Within ωB97M-V//ωB97X-D3(BJ), the gas-phase reaction (cod)Ir(acac) + SiHCl3 → (cod)Ir(SiCl3) + acacH (Hacac: acetylacetone (enol), acac: acetylacetonate, cod: 1,5-cyclooctadiene) is found to have a Eckart tunneling factor at the highest transition state (100 °C) of 1, a Eckart tunneling factor at the highest transition state (200 °C) of 1, a Eckart tunneling factor at the highest transition state (300 °C) of 1 and a Eckart tunneling factor at the highest transition state (400 °C) of 1. the homogeneous gas-phase protolytic reaction between WCl2F3 and HF producing WClF4 and HCl was studied in ωB97M-V//ωB97X-D3(BJ), where its Eckart tunneling factor at the highest transition state (100 °C) equals 1, its Eckart tunneling factor at the highest transition state (200 °C) equals 1, its Eckart tunneling factor at the highest transition state (300 °C) equals 1 and its Eckart tunneling factor at the highest transition state (400 °C) equals 1.